| crystal | symmetry | case | method | remark | result |
|---|---|---|---|---|---|
| α-PbO | P4/nmm | - | PBEsol | - | hole effective mass (harmonic mean over directions) 2.887 m0 |
| BrMg$_{2}$P | P-6m2 | +4.5% shear strain between [1-100] and [11-20] | GLLB-SC | doubtful | hole effective mass (harmonic mean over directions) 0.957 m0 |
| MgCdZn2O4 | P3m1 | -2% uniaxial strain along [11-20] | PBE | - | hole effective mass (harmonic mean over directions) 0.655 m0; ΔE vs. the undeformed cell 1.778 meV/atom; uniaxial stress (+ tensile, − compressive) -2.036 GPa |
| Y3BiO4Se2 | Amm2 | - | LDA | - | hole effective mass (harmonic mean over directions) 0.553 m0 |